Simulation summary

crystal & space group & theory & remark & result \\
\hline
potassium cobalt titanium selenide (KCoTiSe$_3$) & P2$_1$/m & r2SCAN & - & E$_f$ -1.12 eV/atom \\
Ca-Pd-Ag compound Ca$_8$PdAg$_2$ & Cm & r2SCAN & - & bulk resistivity times mean free path along the axis where the product is largest 33.8 ×10⁻¹⁶ Ω m² \\
palladium tin fluoride (PdSnF$_6$) & P$\bar{3}$1c & r2SCAN & - & pressure coefficient of the band gap dE_g/dP 21.3 meV/GPa; calculated hydrostatic deformation potential of the gap (dE_g/dlnV) -0.87 eV; calculated dE_g^dir/d ln V -1.15 eV; d ln M/d ln V -0.07; bulk modulus under hydrostatic loading 40.7 GPa \\
rubidium calcium vanadium oxide (Rb$_2$CaV$_2$O$_7$) & P2$_1$/c & r2SCAN & - & energy separation between the two highest valence bands 0.00 eV \\
CeSbOSe$_2$ & P2$_1$/m & r2SCAN & - & closest Ce–O contact distance 2.36 angstrom; closest Sb–Se contact distance 2.58 angstrom \\
Hf-Rh-Cu-In compound HfRhCuIn & F$\bar{4}$3m & r2SCAN & - & PDOS(E$_F$) of hafnium 5d orbitals per eV per atom of Hf 0.96; PDOS(E$_F$) of rhodium 4d orbitals per eV per atom of Rh 0.45; PDOS(E$_F$) of copper 3d orbitals per eV per atom of Cu 0.20; PDOS(E$_F$) of indium 5s orbitals per eV per atom of In 0.026; PDOS(E$_F$) of indium 5p orbitals per eV per atom of In 0.39 \\
Mg5Ni4Ag & P4/mmm & r2SCAN & - & bulk modulus 89 GPa \\
Sr-La-In compound SrLa$_2$In$_3$ & P4/mmm & r2SCAN & metallic, and in good metals electrons carry most of the heat & B/G ratio 2.08; longitudinal elastic wave velocity (v$_l$) 3.35 km s⁻¹; v$_t$ 1.82 km s⁻¹; average sound velocity 2.03 km s⁻¹; θ$_{Debye}$ 190 K; theoretical minimum κ$_L$ 0.39 W/m·K \\